First-principles data

HSE06-D3(BJ)//r2SCAN+rVV10 predicts that the etch step (*O)SiF3 + HF(g) + HF(g) → *OH + HF(g) + SiF4(g) (HF breaking the last Si-O back bond, with a second HF as the proton's relay; once the site has reacted with 2 HF) on OH-covered amorphous SiO2 (4.1 nm⁻²) (initial first coordination shell of one Si: F at 1.56, 1.57, 1.57 Å and O at 1.60 Å, in-plane cell area 1.45 nm²) (remark: r2SCAN+rVV10 missed its lab check on barriers; a higher saddle may lie on the way; one patch of a glass that a learned potential made; one site of one small amorphous model; the surface is metastable, as it has a lower form) has an activation barrier (from the adsorbed state) of 0.99 eV, a transition-state energy (relative to the separated reactants) of 0.08 eV and a reverse barrier (from the adsorbed products) of 0.84 eV. harmonic transition-state theory on optB88-vdW//rev-vdW-DF2 gives Mo(OH)(ads) → Mo(ads) + OH(ads) on Mo(110) (remark: the same calculation in rev-vdW-DF2 missed its lab check on barriers) a log10 of the forward rate constant in s⁻¹ (200 °C) of 9.9, a log10 of the forward rate constant in s⁻¹ (300 °C) of 10.4, a log10 of the forward rate constant in s⁻¹ (400 °C) of 10.8 and a log10 of the backward rate constant in s⁻¹ (300 °C, per site at unit coverages) of 7.3.